At the PBEsol level, the band of the bend of NH bonded to Mo and N (mixed with the motion of the slab's own bonds; the lower in wavenumber of 2 such; 2 modes per cell) at the reacting site after the step N-MoF5* + N2H4 → N-MoF4(NHNH2)* + HF (earlier: MoF6 binds at N-H and loses F as HF; one surface proton had also moved) on β-Si3N4(0001) with 6.0 NH2 and 6.0 NH per nm² (1.5 nm² cell) (remark: not checked against measurements; the product may have lower forms; less sure, as it couples to atoms that were held) shows an I_IR per cell (E ⊥ surface) of 4.7 km/mol.

At the PBEsol level, the band of the C-C stretch of CH3 bonded to C (one mode per cell) at the reacting site before the step O-H* + O-ZnEt* → (O)2Zn* + C2H6 (earlier: ZnEt2 binds at O-H and loses Et as C2H6) on amorphous InGaZnO₄ with a surface OH density of 6.9 nm⁻² (1.2 nm² cell) (remark: not checked against measurements; one small patch, and a learned potential made the glass; rough, from few k-points) shows a per-cell infrared absorption intensity summed over x and y in the surface plane of 5.7 km/mol.

At the PBEsol level, the band of the antisymmetric C-H stretch of CH3 bonded to N (the 3rd highest in wavenumber of 3 such; 2 modes per cell) at the reacting site after the step Ti(NMe2)4 → Ti(NMe2)3* + NMe2* on bare Ir(111) (1.0 nm² cell) (remark: not checked against measurements; the product may have lower forms) shows an I_IR per cell (E ⊥ surface) of 0.0 km/mol.

According to r2SCAN+rVV10, the band of the antisymmetric N-C stretch of CH3 bonded to N (mixed with the rock of CH3 bonded to N; the 2nd highest in wavenumber of 3 such; one mode per cell) at the reacting site after the step Hf-O-H* + SiH(NMe2)3 → Hf-O-SiH(NMe2)2* + HNMe2 (earlier: HfCl4 binds at O-H and loses Cl as HCl, then H2O replaces the grafted group's Cl with OH, releasing HCl (three times)) on (101) surface of α-cristobalite SiO₂ with 4.9 Q³ silanols/nm² (1.6 nm² cell) (remark: not checked against measurements; the product may have lower forms) has an I_IR per cell (E ⊥ surface) of 14 km/mol.

At the r2SCAN+rVV10 level, the band of the symmetric Ru-C stretch of CH3 bonded to three Ru (one mode per cell) at the reacting site after the step SiMe3* → SiMe2* + Me* (earlier: SiMe3(NMe2) dissociates at its bond to NMe2) on bare Ru(0001) (1.0 nm² cell) (remark: not checked against measurements; the product may have lower forms) shows an I_IR per cell (E ⊥ surface) of 0.1 km/mol.

At the PBEsol level, the band of the antisymmetric Zr-O stretch of O bonded to Hf and two Zr (mixed with the skeletal bend at Hf bonded to three Cl and three O; one mode per cell) at the reacting site after the step O-H* + HfCl4 → O-HfCl3* + HCl on hydroxylated monoclinic ZrO₂(001) (bridging OH density 7.5 nm⁻²) (1.1 nm² cell) (remark: not checked against measurements; the product may have lower forms; less sure, as it couples to atoms that were held) shows an I_IR per cell (E ⊥ surface) of 3.1 km/mol.

According to rev-vdW-DF2, the band of the W-F stretch of F bonded to Mo and W (2 modes per cell) at the reacting site before the step WF5* → WF4* + F* (earlier: WF6 dissociates at its bond to F) on clean Mo(110) surface (1.1 nm² cell) (remark: not checked against measurements) has an I_IR per cell (E ⊥ surface) of 4.3 km/mol.

At the r2SCAN+rVV10 level, the band of the bend of SiH bonded to three Si (2 modes per cell) at the reacting site after the step SiH3Cl(g) → SiH2Cl* + H* (at the two atoms of one dimer (bare Si and bare Si)) on clean Si(001)-(2×1) surface (2.4 nm² cell) (remark: not checked against measurements; the product may have lower forms) shows an I_IR per cell (E ⊥ surface) of 0.4 km/mol.

According to r2SCAN+rVV10, the band of the In-Cl stretch of Cl bonded to In (one mode per cell) at the reacting site after the step HfCl4 → HfCl3* + Cl* on bare (110) facet of InAs (1.6 nm² cell) (remark: not checked against measurements; noisy force constants; the product may have lower forms) has an I_IR per cell (E ⊥ surface) of 6.3 km/mol.

According to PBEsol, the band of the bend of OH bonded to two Al (mixed with the Al-O stretch of O bonded to two Al and Zn; the 3rd highest in wavenumber of 4 such; 4 modes per cell) at the reacting site after the step O-SiMe3* + ZnEt2 → O-ZnEt* + SiMe3Et (earlier: SiMe3(NMe2) binds at O-H and loses NMe2 as HNMe2) on OH-terminated α-Al₂O₃(0001) with 15.3 bridging OH nm⁻² (1.4 nm² cell) (remark: not checked against measurements; another conformer than in r2SCAN+rVV10; the product may have lower forms; less sure, as it couples to atoms that were held) has an I_IR per cell (E ⊥ surface) of 54 km/mol.

According to r2SCAN+rVV10, the band of the rock of CH3 bonded to N (the 2nd highest in wavenumber of 3 such; 3 modes per cell) at the reacting site after the step O-H* + Hf(NMe2)4 → O-Hf(NMe2)3* + HNMe2 on Si0.5Ge0.5(100), with OH on each dimer's Si and H on its Ge, on alternate sides of the row (1.2 nm² cell) (remark: not checked against measurements; one random arrangement of the alloy; the product may have lower forms) has an I_IR per cell (E ⊥ surface) of 3.5 km/mol.

According to PBEsol, the band of the Mo-O stretch of O bonded to Mo (the higher in wavenumber of 2 such; one mode per cell) at the reacting site after the step O-H* + MoOCl4 → O-MoOCl3* + HCl on hydroxylated (1̄11)-oriented monoclinic HfO₂ surface with 2.3 × 10¹⁴ terminal and 2.3 × 10¹⁴ bridging OH per cm² (1.3 nm² cell) (remark: not checked against measurements; other bonds also changed, which the equation doesn't show; the product may have lower forms) has an I_IR per cell (E ⊥ surface) of 71 km/mol.

According to rev-vdW-DF2, the band of the bend of SiH bonded to two Ge and Si (the higher in wavenumber of 2 such; one mode per cell) at the reacting site after the step BH3(g) → BH2* + H* (at the two atoms of one dimer (bare Si and bare Si)) on clean Si0.25Ge0.75(001)-2×1 (2.5 nm² cell) (remark: not checked against measurements; the product may have lower forms) has an I_IR per cell (E ⊥ surface) of 0.0 km/mol.